Computed values

HSE predicts that diffusion of the B interstitial or interstitialcy along the Σ5 (310)[001] symmetric tilt grain boundary in diamond-cubic Si (charge 0) (remark: not checked against measurements; a filled level lies in the conduction band, so the defect's own charge may not be the cell's) has an energy of the segregated defect minus that of the same defect in bulk Si of -1.13 eV.